Calculated properties

Within optB88-vdW, ordered GaAl0.5In0.5NAs in No. 6 (remark: doubtful: it includes the strain energy of another functional's geometry) is found to have an energy of mixing from GaAlNAs and GaInNAs in the Pmn21 structure of 8.528 meV/atom.